{"formula": "the reaction Ru(acac)3* + H* → Ru(acac)2* + Hacac* on Ru(0001)", "case": "Hacac: acetylacetone (enol), acac: acetylacetonate", "xc": "rev-vdW-DF2", "remark": "this method missed its lab check; an adsorbed state has a lower form, perhaps behind a barrier; only an estimate, as no saddle converged", "activation energy relative to the separately adsorbed reactants [eV]": 0.97}